With r2SCAN, we obtain for wurtzite Al0.67Sc0.33N with Zn on 6.25% of the cation sites and compensating vacancies on 2.08% of the N sites (stress-free, one quasi-random Al29Sc16Zn3N47 cell, uniform polarization reversal through the layered hexagonal structure) a spontaneous polarization (half the charge switched along c) of 107.0 μC/cm².

With LDA, we obtain for wurtzite AlN doped with 8.33% Gd on the cation sites (biaxially strained (+1%) (0001) film, single Al44Gd4N48 SQS, coherent polarization reversal through the layered hexagonal phase) a spontaneous polarization (half the charge switched along c) of 122.9 μC/cm².

With r2SCAN, we obtain for wurtzite AlN with 8.33% Y on the cation sublattice, the Y atoms occupying only every other basal plane (Al44Y4N48 cell relaxed to zero stress, spatially uniform P reversal passing through the layered hexagonal configuration) a spontaneous polarization (half the charge switched along c) of 127.3 μC/cm².

With LDA, we obtain for wurtzite GaN with Gd on 16.7% of the cation sites ((0001) film at -1% biaxial strain, one quasi-random Ga40Gd8N48 cell, uniform polarization reversal through the layered hexagonal structure) a spontaneous polarization (half the charge switched along c) of 127.7 μC/cm².

Calculations on yttrium-doped wurtzite Zn0.67Mg0.33O (8.33% of the cation sites) with 4.17% compensating cation vacancies (fully relaxed, one Zn26Mg16Y4O48 SQS, uniform switching through the layered hexagonal (P6_3/mmc) structure) with PBEsol (remark: includes an atom's hop to another site) yield a spontaneous polarization (half the charge switched along c) of 78.6 μC/cm².

Calculations on wurtzite-structure AlN alloyed with Sc at 33.3% cation-site occupancy, Sc atoms filling entire columns along c (Al32Sc16N48 cell relaxed to zero stress, spatially uniform P reversal passing through the layered hexagonal configuration) with r2SCAN yield a spontaneous polarization (half the charge switched along c) of 111.3 μC/cm².

Calculations on wurtzite Al0.67Sc0.33N doped with 8.33% Ga on the cation sites (biaxially strained (-2%) (0001) film, single Al28Sc16Ga4N48 SQS, coherent polarization reversal through the layered hexagonal phase) with LDA yield a spontaneous polarization (half the charge switched along c) of 124.4 μC/cm².

With LDA, we obtain for wurtzite Ga0.75Sc0.25N doped with 8.33% Y on the cation sites (fully relaxed, one Ga32Sc12Y4N48 SQS, uniform switching through the layered hexagonal (P6_3/mmc) structure) a spontaneous polarization (half the charge switched along c) of 114.7 μC/cm².